| Formula | Symmetry | Theory | Result |
|---|---|---|---|
| CuPdSi | P4/nmm, tetragonal | r²SCAN | states at the Fermi level 0.35 per eV per atom |
| (NH4)2Ni(H2P2O7)2·2H2O | P-1, triclinic | r2SCAN+U+rVV10 | Curie Weiss temperature -0.25 K |
| Ba2RhPd3Bi4 | P-4m2 | r2SCAN+rVV10 | density 9.87 g/cm³ |
| Nb3SnSe6 | P6322, hexagonal | r²SCAN | volume 24.1 Å³/atom |